Simulation summary

Crystal, Symmetry, Case, Theory, Remark, Result
monoclinic ZrO2, P21/c, "F on O's site next to a vacancy of Zr, charge -3, on the O site with 3 Zr at 2.05 to 2.16 Å, atom: F with 2 Zr at 2.08 to 2.18 Å and 2 O at 2.52 to 2.69 Å, part of the defect", PBEsol ΔSCF on r2SCAN geometries, "such values missed their lab check, which had only other elements", core-level F 1s binding-energy shift (relative to F on O's site at charge +1) -1.76 eV
4H-silicon carbide, -, "oxygen at an interstitial site, 4H polytype, charge -1, spin 1/2, about Cs symmetry, nucleus: Si with 1 O at 1.63 Å and 3 C at 1.86 to 1.88 Å, with the most spin", r2SCAN on HSE06 geometries, this charge is never the stable one; probably depends on the cell's size; the isotropic part lacks core polarization, isotropic ²⁹Si hyperfine coupling a -114 MHz; axial ²⁹Si hyperfine coupling b (A∥ = a + 2b) -19.9 MHz
RhH* -> Rh* + H* on RhAl(110) terminated by both Al and Rh, -, -, r2SCAN+rVV10//rev-vdW-DF2, this method puts whole depositions too far uphill, reaction energy (each species adsorbed separately) -0.03 eV
"single Ir adatom at an Al-substituted A-type step of Ir(111), with every second edge atom replaced by Al", -, -, transition-state theory on PBEsol with r2SCAN+rVV10's prefactor, "the same calculation in r2SCAN+rVV10 missed its lab check on barriers; the adatom is metastable, as it's lower once it enters or rearranges the surface; the added element's arrangement is assumed", rate per path of descending the step by a hop (25 °C) 6.8e-06 s⁻¹; rate per path of descending the step by a hop (100 °C) 0.024 s⁻¹; rate per path of descending the step by a hop (250 °C) 270 s⁻¹; rate per path of descending the step by a hop (400 °C) 49000 s⁻¹
rhombohedral Sb2Te3, R-3m, La on Sb's site, HSE06 hybrid DFT, -, "distance from the La atom to its nearest neighbour, Te (charge 0) 3.17 Å; displacement of the La atom from the lattice site (charge 0) 0.02 Å"
scandium trialuminide, "Pm-3m, cubic", magnesium atom occupying a scandium lattice site, RPBE, not checked against measurements, "formation energy relative to that of Mg's most stable site (extreme Al-rich limit, where a native defect costs no energy) 0.00 eV; formation energy relative to that of Mg's most stable site (extreme Sc-rich limit, where a native defect costs no energy) 2.33 eV; formation energy relative to that of Mg's most stable site (chemical potentials midway between their two extremes) 0.85 eV"
Ru(0001)/β-Si3N4(0001) CSL heterointerface containing O, -, "1 solute per 1.58 nm², 25:3 surface unit cell match, twist angle 30°, Si3N4 strain 2.6% and 2.6%", RPBE, "the same calculation in r2SCAN missed its lab check; an idealized interface, with no sites tried inside the Si3N4", Rice-Wang change in the work of separation per solute atom (negative if embrittling) (solute on the Ru fracture surface) -1.08 eV
gaseous GeF4(NMe3), -, -, PBE0-D3(BJ), -, dipole moment 6.91 D; HOMO energy -9.29 eV; calculated HOMO-LUMO gap 8.55 eV; zero-point energy 353.2 kJ/mol; standard entropy at 298 K 421 J/(mol K); harmonic wavenumber of the strongest infrared band 711 cm-1
zinc-blende SiGe, F-43m, "Cu on Si's site, an ordered alloy, charge -2, spin 1/2, about Cs symmetry, nucleus: Si with 4 Ge at 2.40 to 2.41 Å, 6.12 Å from the atom with the most spin, mean of 2 alike", HSE06 hybrid DFT, the isotropic part lacks core polarization, principal ²⁹Si hyperfine value (smallest in size) -5.94 MHz; principal ²⁹Si hyperfine value (middle in size) -6.20 MHz; principal ²⁹Si hyperfine value (largest in size) -11.1 MHz
a-Al2O3 (7.2 OH/nm²), -, "full inhibitor layer of aniline (bound by aniline + OH* → C6H6N* + H2O), 1.11 nm² supercell, coverage of 4.5 molecules/nm²", r2SCAN+rVV10, one patch of a glass that a learned potential made; the full layer is unfavourable at 200 °C and 100 Pa; the slab has a lower form, diameter of the widest opening once the most weakly held molecule is removed 2.7 Å; fraction of the surface covered by the molecules' van der Waals spheres 0.94; diameter of the widest opening 1.5 Å; mean height of the molecules' top atoms above the surface 4.5 Å
AlN, P63mc, "ordered alloy with B on 1 of 6 Al sites, wurtzite structure, neutral Al5BN6 cell of symmetry P31m, in tension along [0001], other stresses relaxed", r2SCAN meta-GGA, "past the peak, where the crystal may have given way", strain energy (at 9.1% tensile strain) 86.9 meV/atom
gas-phase dissociative ionization e⁻ + Rh(MeCp) → Rh + MeCp⁺ + 2 e⁻, -, -, PBE0-D3(BJ)//ωB97X-D3(BJ), not checked against measurements; a ground state's spin is unsure; an atom's spin-orbit lowering may be too small, thermochemical threshold energy at 0 K 10.88 eV
silicon, -, "cadmium at an interstitial site, charge +1, spin 1/2, about Td symmetry, nucleus: Si with 4 Si at 2.36 Å, 7.08 Å from the atom with the most spin, mean of 4 alike", HSE06 hybrid DFT, this charge is never the stable one; probably depends on the cell's size; the isotropic part lacks core polarization, isotropic ²⁹Si hyperfine coupling a -4.33 MHz; axial ²⁹Si hyperfine coupling b (A∥ = a + 2b) -0.01 MHz
Si* on Al-terminated RuAl(100), -, "1.4 silicon atoms per square nanometre, energetically most favourable site", BEEF-vdW on rescaled rev-vdW-DF2 geometries, the same calculation in rev-vdW-DF2 missed its lab check on pure metals, "adsorption energy (Si taken from solid Si, negative if exothermic) 0.09 eV"
a single Cu adatom at a B step (with a triangular microfacet) of Rh(111), -, -, transition-state theory on r2SCAN+rVV10 with PBEsol's prefactor, this method missed its lab check on barriers; the slab's magnetism may be an artefact, rate per path of hopping along the step's foot (25 °C) 16000 s⁻¹; rate per path of hopping along the step's foot (100 °C) 700000 s⁻¹; rate per path of hopping along the step's foot (250 °C) 5.2e+07 s⁻¹; rate per path of hopping along the step's foot (400 °C) 5.7e+08 s⁻¹
gas-phase dissociative ionization e⁻ + CoCp(CO)(NH3) → CoCp(NH3)⁺ + CO + 2 e⁻, -, -, PBE0-D3(BJ)//ωB97X-D3(BJ), not checked against measurements; a ground state's spin is unsure, thermochemical threshold energy at 0 K 6.97 eV
pair of neutral As and Te atoms in vacuum, -, "vs. Ecm, classical scattering on the repulsive part of V(r), lowest state found", scalar-relativistic ωB97M-V, not checked against measurements, momentum-transfer cross section (at 100 eV) 4.89 Å²; momentum-transfer cross section (at 300 eV) 3.07 Å²; momentum-transfer cross section (at 1000 eV) 1.72 Å²; momentum-transfer cross section (at 3000 eV) 0.895 Å²
abstraction reaction CuI(g) + SiH3(g) → Cu(g) + SiH3I(g), -, -, transition-state theory with Eckart tunneling on ωB97M-V//ωB97X-D3(BJ), "not checked against measurements; overstated, as the saddle lies below the reactants", "log10 of the reaction probability per collision (100 °C, high-pressure limit) 0.0; log10 of the reaction probability per collision (200 °C, high-pressure limit) -0.1; log10 of the reaction probability per collision (300 °C, high-pressure limit) -0.4; log10 of the reaction probability per collision (400 °C, high-pressure limit) -0.7"
gas-phase reaction La(OiPr)3 → LaH(OiPr)2 + Me2CO, -, -, PBE0-D3(BJ), not checked against measurements, reaction enthalpy at 298 K 233.7 kJ/mol; reaction entropy at 298 K and 1 bar 177 J/(mol K)
a-InGaZnO4 (6.9 OH/nm²), -, "surface Ga atom (bonded to 4 O, and to N of the adsorbate; 0.8 Å below the adsorbate-free surface's top heavy atom; one of 2 alike) beside intact adsorbed ZrCp(NMe2)3, surface concentration Γ = 0.86 nm⁻²", HSE06 ΔSCF on r2SCAN+rVV10 geometries, "its lab check passed, but had no case like this; one small patch, and a learned potential made the glass; the surface is metastable, as it has a lower form; its calibration, in a metal, may not carry over; at best metastable, as a reacted form is lower", "core-level Ga 2p3/2 binding energy (from the vacuum level of the adsorbate-free surface, calibrated to one measured line) 1122.09 eV"
YAG (Y3Al5O12), Ia-3d, interstitial C, r2SCAN meta-GGA, -, "distance from the C atom to its nearest neighbour, O (charge +4) 1.26 Å; distance from the C atom to its nearest neighbour, O (charge +2) 1.33 Å; distance from the C atom to its nearest neighbour, O (charge +1) 1.34 Å; distance from the C atom to its nearest neighbour, O (charge -1) 1.40 Å; distance from the C atom to its nearest neighbour, O (charge -2) 1.52 Å"
second transition state in the aqueous oxidation of the Ge-Si bond of Ge(OSiH3)2(SiH3)-SiH3 (a cluster model of SiGe under its native oxide) by peracetic acid, -, "3 further explicit waters, etchant at 1 mol/L, multistep oxidation; at this point: Si-O forms and Ge-O breaks", ωB97M-V/SMD//B3LYP-D4, -, Ge-Si Wiberg bond order (bond to the leaving group) 0.90; intrinsic atomic orbital charge on the central Ge 0.82 e; intrinsic atomic orbital charge on the leaving Si 0.51 e
zinc-blende GaAs, F-43m, "O on As's site, in its lowest form at each charge", DD-r2SCAN, -, "lowest principal value of the elastic dipole (positive if it expands the crystal) (charge +1, Fermi level at the valence band top) -10.0 eV; middle principal value of the elastic dipole (positive if it expands the crystal) (charge +1, Fermi level at the valence band top) -10.0 eV; highest principal value of the elastic dipole (positive if it expands the crystal) (charge +1, Fermi level at the valence band top) 1.1 eV"
pair of neutral Ar and K atoms in vacuum, -, "vs. Ecm, classical scattering on the repulsive part of V(r), lowest state found", scalar-relativistic r2SCAN, not checked against measurements, momentum-transfer cross section (at 100 eV) 3.79 Å²; momentum-transfer cross section (at 300 eV) 2.07 Å²; momentum-transfer cross section (at 1000 eV) 0.917 Å²; momentum-transfer cross section (at 3000 eV) 0.395 Å²
pair of neutral Cr and Rb atoms in vacuum, -, "lowest state found, E_int/Vnn, with Vnn the nuclear repulsion energy", scalar-relativistic r2SCAN, not checked against measurements, screening function (1.2 Å apart) 0.00499; screening function (1.3 Å apart) 0.00365; screening function (1.4 Å apart) 0.00267; screening function (1.5 Å apart) 0.00197; screening function (1.6 Å apart) 0.00143; screening function (1.8 Å apart) 0.000763
amorphous oxide with a metal composition of In:Ga:Zn = 1:4:1, -, "Ga atom (bonded to 4 O; 3.90 Å from the defect) at interstitial H (charge -1; as a hydroxyl; nearest metals Ga at 2.4 Å, Ga at 2.5 Å, In at 2.6 Å, Ga at 2.7 Å and In at 2.9 Å)", r2SCAN meta-GGA, "not checked against measurements; a learned potential made the glass; metals trap two of the electrons, and in HSE06 such forms are almost never as stable as charge +1; includes a lasting rearrangement of the glass; without the cell's charged background, about 0.2 eV higher per unit of positive charge; with the core hole its sign may differ", initial-state Ga 1s binding-energy shift (relative to its element's mean in the defect-free film) -0.14 eV; initial-state Ga 1s binding-energy shift (relative to the same atom without the defect) 0.17 eV
antipolar Pbca phase of Hf0.5Zr0.5O2 with Y substituted on 18.8% of the cation sites and 4.69% of the O sites vacant for charge compensation, -, "cell and ions relaxed to zero stress, single Hf13Zr13Y6O61 SQS cell", GGA-PBEsol, not checked against measurements; the polar phase is strongly distorted; a more distorted form of the stress-free polar phase is lower; the antipolar phase is strongly distorted; a more distorted form of the stress-free antipolar phase is lower, energy relative to the polar Pca21 phase -21.1 meV per formula unit
gas-phase DEA reaction SiFBr2I + e⁻ → SiFBrI⁻ + Br, -, -, r2SCAN-D4//ωB97X-D3(BJ), not checked against measurements, thermochemical threshold energy at 0 K 0.93 eV
"La,Ta-codoped polar orthorhombic HfO2 (Pca2₁) with 6.25% La and 6.25% Ta on the cation sites", -, "(001) film, +2% epitaxial strain, one Hf28La2Ta2O64 SQS supercell", GGA-PBEsol, not checked against measurements, calculated band gap (counting any defect levels) 3.70 eV
one CO2 molecule on free-standing monolayer h-BN with a triangular nine-atom hole (six B and three N) whose 9 rim atoms each carry one H, -, -, rev-vdW-DF2 on r2SCAN+rVV10 geometries, "r2SCAN+rVV10 missed its lab check on the few such cases measured; partly strain, at r2SCAN+rVV10's lattice constant", barrier to pass through the sheet from its physisorption well 0.209 eV
Ti-doped polar orthorhombic ZrO2 (Pca2₁) with Ti on 12.5% of cation sites, -, "single-domain (111) epitaxial film at 0% in-plane biaxial strain, single Zr28Ti4O64 SQS, 1 ∥ long axis, 3 ∥ polarization defined relative to the fluorite phase", r2SCAN meta-GGA, not checked against measurements, elastic constant C44 78 GPa; elastic constant C55 57 GPa; elastic constant C66 103 GPa
dissociation of N(CH3)2* into CH3NCH2* and H* on the Si-terminated TiSi(210) surface (lattice parameters b < c < a), -, -, r2SCAN+rVV10//rev-vdW-DF2, not checked against measurements, reaction energy (each species adsorbed separately) 0.16 eV